{"formula": "clean (110) surface of NiAl", "case": "reaction Ru(EtCp)2 → C14H17Ru* + H* (by C-H scission; Ru(EtCp)2 = bis(ethylcyclopentadienyl)ruthenium), simulation cell cross-section 0.92 nm²", "xc": "optB88-vdW//r2SCAN+rVV10", "remark": "r2SCAN+rVV10 missed its lab check on barriers; crowded by its periodic images", "barrier height measured from the adsorbed state [eV]": 1.04, "transition-state energy relative to the separated reactants [eV]": -0.05}